Computed values

SiO2-on-Si(001) system compressed by 1.5% along both in-plane axes, Si atom (bonded to 3 Si at 2.35 to 2.51 Å; 2.0 Å from the defect's centre; 6.2 Å into the Si from the interface) at a Si vacancy (charge 0; 7.7 Å into the Si from the interface) in a stack / PBEsol ΔSCF on HSE06 geometries (remark: atoms' shifts narrowly missed their lab check; one small model of the interface; the frozen core made Si's shifts 12% too large in test molecules) / EB(Si 2p, with defect) − EB(Si 2p, same atom without defect): 0.08 eV / Si 2p core-level shift in the initial-state approximation, with respect to the same atom in the absence of the defect: 0.48 eV / final-state contribution to the Si 2p core-level shift relative to the same atom without the defect: -0.40 eV